Calculations on the intermediate for Al-N bond breaking in aqueous HBr etching of AlN (cluster model AlCl2(H2O)-NH2) (3 further explicit waters, etchant at 1 mol/L, its parts already together, a path on which the metal first binds the new group; at this point: with the bond whole and a new group other than water on the metal) with B3LYP-D4/C-PCM yield an Al–N_LG distance (LG: leaving group) of 2.005 Å, an Al-Br bond length (entering group) of 2.635 Å and an angle between the newly formed bond and the leaving-group bond of 88 °.
Calculations on the etch step (*Ge)2(*GeI)GeI → the surface without it + GeI2(g) (GeI2 leaving, with its neighbour's I; once the site has reacted with 1 I2) on adsorbate-free Ge(100)-p(2×2), buckled dimers (cell area 1.28 nm²) with r2SCAN+rVV10 (remark: a structure isn't fully relaxed; the saddle covers only part of the step) yield an interatomic Ge-I distance in the activated complex (bond made by the reaction) of 2.91 Å, a Ge-I separation at the saddle point (bond broken in the reaction) of 2.76 Å, a Ge-Ge distance at the transition state (a bond that the reaction breaks, shortest of 3) of 2.49 Å, a Ge-Ge distance at the transition state (a bond that the reaction breaks, longest of 3) of 3.36 Å and a lower bound on the imaginary frequency of the transition state of 118 cm^-1.
With rev-vdW-DF2, we obtain for the formation of SiH2* and Cl* from adsorbed SiH2Cl on (010)-oriented ScSi with Sc/Si surface termination (Miller indices for c < a < b) (remark: this method missed its lab check) a reaction barrier measured from the adsorbed reactant of 0.00 eV.
With DFT-r2SCAN, we obtain for Br(i) in WN (tungsten nitride) [Pm-3m] (most stable site, Br takes a site of N and pushes that atom out, Br next to 3 W and 7 N, host N/W displaced off the lattice sites) (remark: rough, from a coarse k-mesh) a relaxation volume ΔV_rel of 18.0 Å^3.
Calculations on a Ge vacancy near the pseudomorphic Si0.5Ge0.5/Si(001) interface (7.7 Å within the Si0.5Ge0.5 at interface 1, 3×Ge + 1×Si bonds at the site, EF = VBM(Si0.5Ge0.5), referenced to Ge) with DFT-HSE06 (remark: one site in one model; the defect moves or rebonds away from this site; not checked against measurements) yield a defect formation energy in charge state -2 of 3.63 eV.
With HSE06-D3(BJ)//r2SCAN+rVV10, we obtain for a neutral Cd atom on Ga's site in GaP(001) 2×2 surface under H coverage (one H atom per surface dimer, 1.18 nm² supercell) (remark: r2SCAN+rVV10 missed its lab check) a segregation energy from the tenth atomic layer to the second atomic layer (negative if favourable) of -0.58 eV, a segregation energy from the tenth atomic layer to the fourth atomic layer (negative if favourable) of -0.44 eV and a segregation energy from the tenth atomic layer to the eighth atomic layer (negative if favourable) of -0.08 eV.
Calculations on crystalline InGaZnO4 (R3m) at a substitutional B doping level of 1.4×10²¹/cm³ (Zn-site fraction 11.1%) (host crystal with unmixed Ga and Zn layers at its undoped r2SCAN lattice constants, regularly spaced neutral dopants on sites with mirror symmetry only, without spin-orbit effects) with LAK on r2SCAN geometries (remark: not checked against measurements; another form is close in energy, and other methods may prefer it) yield a doping-induced valence band edge shift (aligned at the host cores) of -0.098 eV, a remaining spectral weight at the top of the valence band of 68 %, a B character at the top of the valence band of 0.0 %, a CBM shift upon doping, with host-core alignment of -0.085 eV, an unfolded spectral weight of the conduction band minimum of 97 % and an atom-projected weight of B at the conduction band edge EC of 0.6 %.
With ωB97X-D3(BJ), we obtain for the transition state of the gas-phase protolysis SiCl(CH3)3 + CH3C(O)OH → SiCl(CH3)2(OC(CH3)(O)) + CH4 (singlet path) a breaking Si–C bond length of 2.11 Å, a Mayer bond order of the breaking Si–C bond of 0.68, a breaking H–O bond length of 1.33 Å, a Mayer bond order of the breaking H–O bond of 0.37, a forming Si–O bond length of 1.94 Å and a BO_Mayer(Si–O) of the forming bond of 0.68.
Calculations on a C atom (bonded to 2 H and C, and to Cu of the surface; one of 2 alike) of intact adsorbed C2H4 on bare Cu(100) surface (adsorbed at an areal density of 0.99/nm²) with RPBE ΔSCF on r2SCAN+rVV10 geometries (remark: not checked against measurements) yield a C 1s CLS (reference: C bonded to 2 H and C in C2H4 gas, adsorbate-free surface WF added) of -2.37 eV.
With LAK on r2SCAN geometries, we obtain for Cd-doped 3C-SiC (F-43m) with 3.12% of the C sites substituted (1.5×10²¹ cm⁻³) (neutral dopants on a regular lattice, r2SCAN cell of the dopant-free crystal, SOC off) (remark: not checked against measurements; its carriers are neither clearly free nor bound) a calculated E − E_VBM of the second-lowest majority-spin impurity band in the gap, band average of 2.00 eV, a calculated lower edge of the second-lowest majority-spin in-gap impurity band relative to the valence band maximum of 1.88 eV, a calculated second-lowest majority-spin in-gap impurity band, top above E_VBM of 2.24 eV, a fractional occupancy of the second-lowest impurity band in the band gap, majority spin of 100 %, a Cd site projection of the second-lowest spin-majority in-gap defect band of 29 % and a contribution of the neighbors of Cd to the second-lowest majority-spin impurity band in the gap of 27 %.
Calculations on the reaction ZnEt2 → ZnEt* + Et* (dissociative adsorption) on AlN(10-10) clean surface (surface supercell of 0.93 nm²) with r2SCAN+rVV10 (remark: this method missed its lab check on barriers; a lower path may exist; no saddle was found) yield a forward barrier from the beginning of the reaction path of 0.00 eV.
Calculations on Ta(i) in Si2CN4 [Aea2] with DFT-r2SCAN yield a net atomic charge of Ta from Bader analysis, defect charge state +4 of 2.33 e, a net atomic charge of Ta from Bader analysis, defect charge state +3 of 2.43 e, a net atomic charge of Ta from Bader analysis, defect charge state +2 of 2.09 e, a net atomic charge of Ta from Bader analysis, defect charge state +1 of 2.19 e, a net atomic charge of Ta from Bader analysis, defect charge state -1 of 2.11 e and a net atomic charge of Ta from Bader analysis, defect charge state -3 of 2.13 e.
Calculations on the H interstitial near the amorphous HfO2/monolayer WS2 interface (5.6 Å into the amorphous HfO2 from interface 2, bonded to 1 O at charge +1, bonded to 3 Hf at charge -1, Fermi level at the VBM of monolayer WS2, against H2 molecules) with HISS (remark: one site in one model; not checked against measurements) yield a defect formation energy in charge state -1 of 3.35 eV.
Calculations on a C atom (in a molecule with no bond to the surface; bonded to H, 2 C and Pt; one of 4 alike) of intact adsorbed Pt(MeCp)Me3 on clean NiAl(110) surface (adsorbed at an areal density of 1.08/nm²) with r2SCAN ΔSCF on r2SCAN+rVV10 geometries (remark: its lab check passed, but had no case like this) yield a C 1s binding energy (referenced to the Fermi level, calibrated to one measured line) of 284.54 eV.
With DFT-r2SCAN, we obtain for a Ga atom (with a share of the trapped electrons; neighbours O at 1.87, 1.92 and 1.98 Å; nearest metal Ga at 2.56 Å; 1.45 Å from the defect) at an O vacancy (charge 0; the missing O was bonded to 2 Ga and 1 Zn; nearest metals Ga at 1.4 Å, Ga at 1.6 Å, Zn at 2.4 Å, Ga at 3.1 Å and Ga at 3.3 Å) in non-crystalline Ga-Zn oxide of metal composition Ga:Zn = 2:1 (remark: such values missed their lab check; a learned potential made the glass) a gallium-71 quadrupolar coupling C_Q of -14.2 MHz and a quadrupolar asymmetry of 0.52.
With rev-vdW-DF2, we obtain for the band of the antisymmetric Si-O stretch of OH bonded to Si (mixed with the bend of OH bonded to Si; 2 modes per cell) at the reacting site before the step O-H* + HfCl4 → O-HfCl3* + HCl on (0001) surface of α-quartz SiO2 bearing 9.7 geminal silanols per nm² (simulation cell of 1.4 nm²) (remark: not checked against measurements) an absolute IR intensity A per cell (E-field perpendicular to the surface) of 1.7 km/mol.